{"compound": "Cs2OsZnC6N6", "space_group": "Fm-3m", "method": "DD-r2SCANH", "onset energy of strong light absorption (abs. coeff. 10/μm) [eV]": 7.170, "optical reflectance for 589 nm light [%]": 7.150, "n at 589 nm": 1.730, "imaginary refractive index (589 nm)": 0.000, "n at 193 nm": 2.144, "imaginary refractive index (193 nm)": 0.000}
{"compound": "GaSb2O4Br", "space_group": "P4/mmm", "system": "on the lattice of InSb2O4Br", "method": "r2SCAN+D4", "onset energy of strong light absorption (abs. coeff. 10/μm) [eV]": 3.054, "optical reflectance for 589 nm light [%]": 21.20, "n at 589 nm": 2.705, "imaginary refractive index (589 nm)": 0.050, "n at 193 nm": 1.546, "imaginary refractive index (193 nm)": 2.049}
{"compound": "YKS2", "space_group": "P-3m1, no. 164", "method": "DFT-PBEsol", "onset energy of strong light absorption (abs. coeff. 10/μm) [eV]": 3.042, "optical reflectance for 589 nm light [%]": 19.76, "n at 589 nm": 2.600, "imaginary refractive index (589 nm)": 0.000, "n at 193 nm": 1.988, "imaginary refractive index (193 nm)": 1.815}
{"compound": "cesium hexafluorotitanate(IV) (Cs2TiF6)", "space_group": "Fm-3m, no. 225", "method": "vdW-DF2", "onset energy of strong light absorption (abs. coeff. 10/μm) [eV]": 4.858, "optical reflectance for 589 nm light [%]": 5.860, "n at 589 nm": 1.639, "imaginary refractive index (589 nm)": 0.000, "n at 193 nm": 1.548, "imaginary refractive index (193 nm)": 0.009}
{"compound": "rubidium iodate (RbIO3)", "space_group": "Pmn2_1, no. 31", "method": "DFT-PBEsol", "remark": "doubtful", "onset energy of strong light absorption (abs. coeff. 10/μm) [eV]": 3.110, "optical reflectance for 589 nm light [%]": 15.95, "n at 589 nm": 2.330, "imaginary refractive index (589 nm)": 0.001, "imaginary refractive index (193 nm)": 0.784}
{"compound": "Sn6SiO8", "space_group": "F-43m, no. 216", "method": "MS1", "onset energy of strong light absorption (abs. coeff. 10/μm) [eV]": 2.996, "optical reflectance for 589 nm light [%]": 21.25, "n at 589 nm": 2.709, "imaginary refractive index (589 nm)": 0.070, "n at 193 nm": 1.461, "imaginary refractive index (193 nm)": 1.334}
{"compound": "Be2TeO", "space_group": "Cmmm, no. 65", "method": "GW (G0W0 from r2SCAN)", "onset energy of strong light absorption (abs. coeff. 10/μm) [eV]": 4.480, "optical reflectance for 589 nm light [%]": 18.83, "n at 589 nm": 2.528, "imaginary refractive index (589 nm)": 0.102, "n at 193 nm": 2.961, "imaginary refractive index (193 nm)": 1.679}
{"compound": "AgYF4", "space_group": "P4/mmm, no. 123", "method": "DFT-r2SCAN", "onset energy of strong light absorption (abs. coeff. 10/μm) [eV]": 6.198, "optical reflectance for 589 nm light [%]": 5.381, "n at 589 nm": 1.604, "imaginary refractive index (589 nm)": 0.000, "n at 193 nm": 1.829, "imaginary refractive index (193 nm)": 0.258}
{"compound": "SrLiAs", "space_group": "P6_3/mmc, no. 194", "method": "DD-RSH-CAM", "onset energy of strong light absorption (abs. coeff. 10/μm) [eV]": 2.777, "optical reflectance for 589 nm light [%]": 28.39, "n at 589 nm": 3.274, "imaginary refractive index (589 nm)": 0.139, "n at 193 nm": 1.749, "imaginary refractive index (193 nm)": 1.895}
{"compound": "bismuth orthoniobate (BiNbO4)", "space_group": "C2, no. 5", "system": "in the unit cell of BiVO4", "method": "vdW-DF2", "onset energy of strong light absorption (abs. coeff. 10/μm) [eV]": 4.412, "optical reflectance for 589 nm light [%]": 15.52, "n at 589 nm": 2.300, "imaginary refractive index (589 nm)": 0.000, "n at 193 nm": 2.373, "imaginary refractive index (193 nm)": 1.291}
{"compound": "ScNaRb2Cl6", "space_group": "Fm-3m, no. 225", "method": "DFT-r2SCAN", "onset energy of strong light absorption (abs. coeff. 10/μm) [eV]": 4.737, "optical reflectance for 589 nm light [%]": 7.640, "n at 589 nm": 1.764, "imaginary refractive index (589 nm)": 0.000, "n at 193 nm": 2.003, "imaginary refractive index (193 nm)": 0.584}
{"compound": "dipotassium hexafluorotitanate (K2TiF6)", "space_group": "Fm-3m, no. 225", "method": "DFT-HSE06", "onset energy of strong light absorption (abs. coeff. 10/μm) [eV]": 7.539, "optical reflectance for 589 nm light [%]": 3.320, "n at 589 nm": 1.446, "imaginary refractive index (589 nm)": 0.000, "n at 193 nm": 1.623, "imaginary refractive index (193 nm)": 0.000, "experiment": "K2TiF6 (P-3m1): refractive index = 1.475 (at 589 nm)"}
{"compound": "Cu2BiYO4", "space_group": "P-6m2, no. 187", "system": "superlattice with a 2 + 2 repeat", "method": "DFT-PBEsol", "onset energy of strong light absorption (abs. coeff. 10/μm) [eV]": 2.313, "optical reflectance for 589 nm light [%]": 25.25, "n at 589 nm": 2.984, "imaginary refractive index (589 nm)": 0.309, "n at 193 nm": 1.536, "imaginary refractive index (193 nm)": 1.262}
{"compound": "InSb2O4Br", "space_group": "P4/mmm, no. 123", "method": "r2SCAN+D4", "onset energy of strong light absorption (abs. coeff. 10/μm) [eV]": 3.178, "optical reflectance for 589 nm light [%]": 20.70, "n at 589 nm": 2.669, "imaginary refractive index (589 nm)": 0.037, "n at 193 nm": 1.916, "imaginary refractive index (193 nm)": 2.055}
{"compound": "CdMg5O6", "space_group": "P-6m2, no. 187", "method": "DFT-PBEsol", "onset energy of strong light absorption (abs. coeff. 10/μm) [eV]": 4.179, "optical reflectance for 589 nm light [%]": 10.55, "n at 589 nm": 1.951, "imaginary refractive index (589 nm)": 0.125, "n at 193 nm": 1.956, "imaginary refractive index (193 nm)": 0.499}
{"compound": "RbBC", "space_group": "P6_3/mmc, no. 194", "method": "DFT-r2SCAN", "onset energy of strong light absorption (abs. coeff. 10/μm) [eV]": 1.220, "optical reflectance for 589 nm light [%]": 26.88, "n at 589 nm": 2.288, "imaginary refractive index (589 nm)": 1.306, "n at 193 nm": 1.903, "imaginary refractive index (193 nm)": 0.856}
{"compound": "MgBa2Se3", "space_group": "Immm, no. 71", "method": "TASK", "onset energy of strong light absorption (abs. coeff. 10/μm) [eV]": 4.199, "optical reflectance for 589 nm light [%]": 13.28, "n at 589 nm": 2.147, "imaginary refractive index (589 nm)": 0.000, "n at 193 nm": 2.595, "imaginary refractive index (193 nm)": 0.955}
{"compound": "KCaSb", "space_group": "P4/nmm", "method": "mBJ", "onset energy of strong light absorption (abs. coeff. 10/μm) [eV]": 2.680, "optical reflectance for 589 nm light [%]": 22.09, "n at 589 nm": 2.774, "imaginary refractive index (589 nm)": 0.001, "n at 193 nm": 1.059, "imaginary refractive index (193 nm)": 1.285}
{"compound": "NaBC", "space_group": "P63/mmc", "method": "DFT-PBEsol", "onset energy of strong light absorption (abs. coeff. 10/μm) [eV]": 1.401, "optical reflectance for 589 nm light [%]": 30.19, "n at 589 nm": 3.015, "imaginary refractive index (589 nm)": 1.075, "n at 193 nm": 1.882, "imaginary refractive index (193 nm)": 1.316}
{"compound": "ZnOsNa2C6N6", "space_group": "Fm-3m, no. 225", "method": "DFT-HSE06", "onset energy of strong light absorption (abs. coeff. 10/μm) [eV]": 5.823, "optical reflectance for 589 nm light [%]": 6.724, "n at 589 nm": 1.700, "imaginary refractive index (589 nm)": 0.000, "n at 193 nm": 1.866, "imaginary refractive index (193 nm)": 1.282}
{"compound": "KBC", "space_group": "P6_3/mmc, no. 194", "method": "DFT-HSE06", "onset energy of strong light absorption (abs. coeff. 10/μm) [eV]": 1.812, "optical reflectance for 589 nm light [%]": 41.87, "n at 589 nm": 3.447, "imaginary refractive index (589 nm)": 1.986, "n at 193 nm": 2.042, "imaginary refractive index (193 nm)": 0.973}
{"compound": "LiSr2NS", "space_group": "P4/mmm", "method": "rMGGAC", "onset energy of strong light absorption (abs. coeff. 10/μm) [eV]": 2.777, "optical reflectance for 589 nm light [%]": 17.73, "n at 589 nm": 2.450, "imaginary refractive index (589 nm)": 0.093, "n at 193 nm": 1.957, "imaginary refractive index (193 nm)": 0.955}
{"compound": "B5N3P2", "space_group": "Imm2", "method": "mBEEF", "onset energy of strong light absorption (abs. coeff. 10/μm) [eV]": 4.000, "optical reflectance for 589 nm light [%]": 21.81, "n at 589 nm": 2.752, "imaginary refractive index (589 nm)": 0.005, "n at 193 nm": 3.286, "imaginary refractive index (193 nm)": 1.182}
{"compound": "ZnHgMg4O6", "space_group": "P-3m1, no. 164", "method": "mBJ", "onset energy of strong light absorption (abs. coeff. 10/μm) [eV]": 3.147, "optical reflectance for 589 nm light [%]": 10.85, "n at 589 nm": 1.982, "imaginary refractive index (589 nm)": 0.012, "n at 193 nm": 1.910, "imaginary refractive index (193 nm)": 0.411}